Within r2SCAN+rVV10, the band of the bend of OH bonded to two Hf (the higher in wavenumber of 2 such; 3 modes per cell) at the reacting site before the step O-H* + TaCl5 → O-TaCl4* + HCl on hydroxylated monoclinic HfO2(-111), with 2.3 terminal OH and 2.3 bridging OH per nm² (1.3 nm² cell) (remark: not checked against measurements) is found to have an infrared intensity (per cell, field normal to the surface) of 3.8 km/mol. Within ωB97M-V/SMD//B3LYP-D4 with 12 explicit outer waters, the aqueous equilibrium [SnCl(H2O)3]⁺ + Cl⁻ ⇌ [SnCl2(H2O)] + 2 H2O (remark: this method missed its lab check; the method's mean absolute error on like measurements is 2.5 log units) is found to have a log10 of the binding constant at 25 °C of 0.9 and a standard Gibbs energy of reaction at 25 °C of -4.9 kJ/mol. Within HISS, the •Ga≡As3 defect near the Al2O3/In0.5Ga0.5As(110) interface (1.2 Å into the In0.5Ga0.5As from interface 1, the upper (110) face of In0.5Ga0.5As against Al2O3, total charge +1, reaction: Ga-H + H on an anion → bare Ga + H2) (remark: one path at one site in one model; an end point may not be fully relaxed; the products have a lower arrangement; not checked against measurements) is found to have an energy of the final state relative to the neutral dangling bond alone, H2 in the gas and a hole at the valence edge of In0.5Ga0.5As of -0.75 eV. Within transition-state theory on PBEsol, one Mg adatom at the triangular-microfaceted B step of the Rh(111) surface (remark: the same calculation in r2SCAN+rVV10 missed its lab check on barriers) is found to have a rate per path of descending the step by a hop (25 °C) of 140 s⁻¹, a rate per path of descending the step by a hop (100 °C) of 17000 s⁻¹, a rate per path of descending the step by a hop (250 °C) of 3.8e+06 s⁻¹ and a rate per path of descending the step by a hop (400 °C) of 7.7e+07 s⁻¹. the reaction Ir(C2H4)2(acac)(g) + 9/2 CH3OH(g) → Ir(s) + Hacac(g) + 9/2 HCHO(g) + 4 CH4(g) (Hacac: acetylacetone (enol), acac: acetylacetonate) was studied in CCSD(T) with measured sublimation enthalpies, where its reaction enthalpy at 298 K equals -0.13 eV. The O atom (of those within 4 Å) whose 1s level changes most at an O vacancy (charge 0) in amorphous InGaZnO4 of low density (5.24 g/cm³) was studied in r2SCAN with half a core hole (remark: such values missed their lab check; a learned potential made the glass; some sites aren't minima in HSE06; some sites include a lasting rearrangement of the glass), where its shift of the onset of the O K-edge absorption (relative to the same atom without the defect, highest of 33 sites) equals 0.65 eV, its scatter (1σ) of the shift of the onset of the O K-edge absorption (over 33 sites) equals 0.36 eV, its shift of the onset of the O K-edge absorption (relative to the same atom without the defect, mean over the 4 sites where it's bonded to 1 Ga and 2 Zn) equals -0.24 eV, its shift of the onset of the O K-edge absorption (relative to the same atom without the defect, mean over the 3 sites where it's bonded to 1 Ga and 3 Zn) equals -0.42 eV, its shift of the onset of the O K-edge absorption (relative to the same atom without the defect, mean over the 5 sites where it's bonded to 1 In and 2 Ga) equals -0.32 eV and its shift of the onset of the O K-edge absorption (relative to the same atom without the defect, mean over the 8 sites where it's bonded to 1 In, 1 Ga and 1 Zn) equals -0.32 eV. The reaction GeH4(g) → GeH3* + H* (dissociative adsorption) at two neighbouring top atoms (bare C and bare C) on otherwise H-passivated 4H-SiC(000-1) (0.98 nm² cell) was studied in r2SCAN+rVV10 (remark: this method missed its lab check on barriers; a lower path may exist; a spin crossing wasn't calculated; its electronic state is in doubt; the saddle covers only part of the step), where its activation barrier (from the adsorbed state) equals 0.12 eV, its transition-state energy (relative to the separated reactants) equals -0.14 eV, its reverse barrier equals 3.96 eV and its overall barrier (largest rise from any state to a later one) equals 0.12 eV. the aqueous cleavage of the Ge-H bond of GeH2(SiH3)-H (a cluster model of SiGe) by HF with H3O⁺ (3 further explicit waters, etchant at 1 mol/L, its parts already together, direct path with no adduct) was studied in PBE0-D3(BJ)/SMD//B3LYP-D4 (remark: this method missed its lab check), where its Gibbs energy of the reactant complex relative to the separated reactants (25 °C) equals 29.3 kJ/mol, its Gibbs energy of the transition state relative to the separated reactants (Ge-F forms, Ge-H breaks and 3 H transfers, 25 °C) equals 130.8 kJ/mol and its Gibbs energy of the product complex relative to the separated reactants (25 °C) equals 25.4 kJ/mol. F trapped at a vacancy of Nb in NbC (Fm-3m) was studied in r2SCAN (remark: not checked against measurements), where its log10 of the vacancies per host atom needed to trap half of the F (100 °C) equals -47.8, its log10 of the vacancies per host atom needed to trap half of the F (400 °C) equals -26.6 and its log10 of the vacancies per host atom needed to trap half of the F (800 °C) equals -16.8. N2O* → N2* + O* on Ru(0001) with 9.8 × 10¹⁴ O atoms/cm² present beforehand (1.02 nm² cell) was studied in rev-vdW-DF2 (remark: this method missed its lab check on clean surfaces' barriers; the barrier may be too high, as the path starts above the reactants' lowest state), where its activation barrier from the adsorbed reactant equals 0.42 eV, its reverse activation barrier from the separately adsorbed products equals 2.64 eV, its energy of the transition state relative to the gas-phase reactant equals -0.30 eV and its energy of the transition state less that on the clean surface, both relative to the gas equals 0.91 eV. Cl substituting for O in bixbyite yttrium oxide (charge -1, spin 1, about C1 symmetry, nucleus: Y with 6 O at 2.23 to 2.36 Å, 5.45 Å from the atom with the most spin) was studied in DD-PBE0 on HSE06 geometries, where its net spin on the atom (in its Voronoi cell) equals 0.119 electrons. Within RPBE//rev-vdW-DF2, CH3NCH/D0_23-ZrAl3(110) (Al-terminated) (remark: the same calculation in rev-vdW-DF2 missed its lab check) is found to have a formation energy (against CH4(g), NH3(g) and H2(g)) of 2.42 eV.